DFT results

DFT-r2SCAN run on Y4RuRh in C2/c finished: formation energy per atom = -0.49 eV/atom